DFT results

am-InGaZnO4 with a surface OH concentration of 6.9 per nm², surface O atom (bonded to H and Ga, and to Al of the adsorbate; donating an H bond to O; 0.2 Å below the adsorbate-free surface's top heavy atom) beside intact adsorbed AlEt3, coverage 0.86 per nm² by r²SCAN ΔSCF on r²SCAN+rVV10 geometries (remark: its lab check passed, but had no case like this; one small patch, and a learned potential made the glass; the surface is metastable, as it has a lower form; at best metastable, as a reacted form is lower) => O 1s binding energy (referenced to the vacuum level of the adsorbate-free surface, calibrated to one measured line) 537.04 eV, O 1s core-level shift with respect to the substrate line 2.49 eV, initial-state contribution to the O 1s core-level shift relative to the substrate peak 1.13 eV, final-state relaxation term in BE(O 1s) − BE(substrate O 1s) 1.36 eV
gaseous Ti(OH)⁺, triplet, cation of: hydroxotitanium by B2GP-PLYP-D3(BJ)//ωB97X-D3(BJ) (remark: the singlet is spin-contaminated, so the true gap is probably about twice this) => singlet–triplet electronic energy gap (ES − ET) 0.30 eV
Ta5Ge3B in P63/mcm, #193, r2SCAN structure by PBEsol + Boltzmann transport with a constant mean free path (remark: the same calculation in r2SCAN missed its lab check) => Hall carrier concentration nH at 295 K (from the magnitude of the mean RH) 6.06 ×10²² cm⁻³, Hall mobility per nm of mean free path at 295 K 0.638 cm² V⁻¹ s⁻¹
CC(C)NH2 adsorbed on the Co (0001) facet by r²SCAN+rVV10//rev-vdW-DF2 (remark: the same calculation in rev-vdW-DF2 missed its lab check) => ΔEf (vs. CH4(g), NH3(g), H2(g)) 5.25 eV
WSi2 in I4/mmm, #139, P randomly substituted for Si, 3.2 per 100 lattice sites, or 5% of the Si sites by PBEsol => rms displacement u_rms of atoms from their lattice sites 0.02 angstrom, largest principal strain against the perfect crystal at equal volume (in any cell, uncertain by up to 2 points) 0.1 %
gaseous (3-aminopropyl)triethoxysilane (APTES), C atom (bonded to 2 H and 2 C), isolated molecule by PBEsol ΔSCF on r²SCAN+rVV10 geometries => C 1s core ionization energy (vacuum-level reference, calibrated using one measured peak) 290.25 eV, C 1s chemical shift referenced to the carbon atom bonded to 4 H in the free CH4 molecule -0.59 eV
NH3-assisted hydrolysis of the Si–N bond in the silicon nitride cluster model Si(OH)3-N(SiH3)2 in aqueous solution, 3 further explicit waters, etchant at 1 mol/L, associative path by ωB97M-V/SMD//B3LYP-D4 (remark: this method missed its lab check) => ΔG of the reactant complex vs. separated reactants (25 °C) 14.1 kJ mol⁻¹, free energy of TS1 (Si–O formation with H transfer) relative to the isolated reactants at 25 °C 58.6 kJ mol⁻¹, Gibbs energy of the addition intermediate at 25 °C measured from the isolated reactants 45.5 kJ mol⁻¹, ΔG(separated reactants → TS2) for Si–N bond cleavage with transfer of hydrogen at 25 °C 75.0 kJ mol⁻¹, ΔG(separated reactants → product complex) at 25 °C -0.3 kJ mol⁻¹
gaseous Al(NMe2)2, name: bis(dimethylamido)aluminium by ωB97M-V//ωB97X-D3(BJ) (remark: not checked against measurements) => vertical ionization energy 7.06 eV, IE_ad 6.14 eV, EA_vert 0.84 eV, adiabatic electron affinity 1.28 eV, anion VDE 1.58 eV
gaseous Al(NH2)3, name: triamidoaluminium by r²SCAN-D4//ωB97X-D3(BJ) (remark: this method's mean absolute error is over its lab check's limit) => vertical ionization energy 8.52 eV
gaseous GeF(OH)2, name: fluorodihydroxogermanium by binary-encounter-Bethe (BEB) theory on Hartree-Fock orbitals with an ωB97M-V threshold (remark: not checked against measurements) => peak electron-impact total ionization cross section (TICS) 6.95 Å², E(σ_max) for electron-impact ionization 96 eV
a-In–Ga–Zn–O with cation ratio In:Ga:Zn = 2:3:1, O atom (bonded to 2 Ga and 1 Zn at 1.83 to 2.06 Å), defect-free, quenched sample 1 by LAK on r²SCAN geometries (remark: such values missed their lab check; a learned potential made the glass) => ¹⁷O quadrupole coupling constant (C_Q) 5.11 MHz
amorphous Al2O3 film surface with an areal OH density of 7.2/nm², bis(ethylcyclopentadienyl)ruthenium adsorbed on a full inhibitor layer of acetylacetone (enol) (bound by Hacac + OH* → C5H7O2* + H2O; 3.6 per nm²), less one molecule per cell,, 1.11 nm² cell by r²SCAN+rVV10 (remark: not checked against measurements; one patch of a glass that a learned potential made; the slab has a lower form) => E_ads of the molecule (negative = bound) -0.76 eV